amorphous In-Ga-Zn-O (In:Ga:Zn = 2:3:1), O atom (bonded to 2 In, 1 Ga and 1 Zn; 3.77 Å from the defect) at interstitial H (charge -1; as a hydroxyl; nearest metals Zn at 2.2 Å, In at 2.4 Å, In at 2.6 Å, In at 2.8 Å and Ga at 3.3 Å) by LAK on r²SCAN geometries (remark: such values missed their lab check; a learned potential made the glass; metals trap two of the electrons, and in HSE06 such forms are almost never as stable as charge +1) → electric quadrupole coupling constant C_Q of the O-17 nucleus -3.96 MHz
amorphous In-Ga-O with In:Ga = 3:1, O atom (bonded to 4 In; 2.60 Å from the defect) at an O vacancy (charge 0; the missing O was bonded to 4 In; nearest metals In at 1.8 Å, In at 2.0 Å, In at 2.4 Å, In at 2.6 Å and In at 3.3 Å) by r2SCAN (remark: such values missed their lab check; a learned potential made the glass; it may ionize in a larger cell) → electric quadrupole coupling constant C_Q of the O-17 nucleus -2.29 MHz, quadrupole asymmetry parameter η 0.29